Computed values

Ti$_{3}$Pt$_{4}$Cu (Pmma) by DFT (r2SCAN) → net magnetic moment μ 0.00 μB per atom
Li$_{2}$CrTc$_{3}$O$_{8}$ (R3m) by r2SCAN+U → net magnetic moment μ 0.36 μB per atom
Rb2Cu3PdF12 (R-3m) by DFT (r2SCAN) → net magnetic moment μ 0.00 μB per atom
Sc2ZrZn2 (Cmcm) by DFT (r2SCAN) → net magnetic moment μ 0.05 μB per atom
MnPd$_{9}$Sn$_{2}$ (P4/mmm) by DFT (r2SCAN) → net magnetic moment μ 0.41 μB per atom
Zr4CoRh3 (Pm) by DFT (r2SCAN) → net magnetic moment μ 0.00 μB per atom
MoPd12Al3 (P4/mmm) by DFT (r2SCAN) → net magnetic moment μ 0.04 μB per atom
K3Cu2Cl6 (Immm) by r2SCAN+U+rVV10 → net magnetic moment μ 0.00 μB per atom